crystal  space group  system  method  result
O$_{6}$Sn$_{2}$Ti  Pbcn  -  r2SCAN+rVV10  formation energy per atom -2.41 eV per atom
Bi$_{4}$Si$_{3}$O$_{12}$ (bismuth orthosilicate)  I$\bar{4}$3d  fluorine substituting for oxygen  the study of a defect in HSE06 (on r2SCAN's structures)  HSE06 dopant donor ionization energy E$_{C}$ − E$_{D}$ 1.36 eV; defect acceptor ionization energy E$_{A}$ − E$_{V}$ calculated with HSE06 3.98 eV; deepest defect level from the nearest band edge (HSE06) 1.36 eV